| compound | system | method | remark | wall energy [mJ/m²] | barrier for the whole wall to move one step (with oxygen staying in its cation tetrahedron) [mJ/m²] | field that removes the barrier for the whole wall to move at 0 K (with oxygen staying in its cation tetrahedron) [MV/cm] | change in polarization across the wall (with oxygen staying in its cation tetrahedron) [μC/cm²] | expansion across the wall [pm] |
|---|---|---|---|---|---|---|---|---|
| the 180° domain wall on (100) in polar orthorhombic (Pca21) ZrO2 | with the tetragonal pattern kept and the polar layers in register, strained across the polar axis by -3% along a and 0% along b | r2SCAN+rVV10 | not checked against measurements | 197 | 39.5 | 3.7 | 115.8 | 0 |